DFT results

V7Cr [I4/mmm], (100) surface, 6.2 Å film by r²SCAN+rVV10 -> electronic DOS in a window of about ±0.2 eV centered on the Fermi energy 1.440 states/eV per atom
SnSiGe2Se8 [C2] by PBEsol -> compression modulus 18 GPa
CdAt2 [R-3m], ultrathin sheet, 2 layers by PBEsol+D3 -> electron affinity (EA) 4.02 eV
(10-10)-oriented Mo2Nb surface [P-3m1], 7.8 Å film by r2SCAN -> average nearest-neighbor distance ⟨dNN⟩ 2.630 Å, slab thickness between the outermost nuclei 6.299 Å, closest atom–atom distance 2.560 Å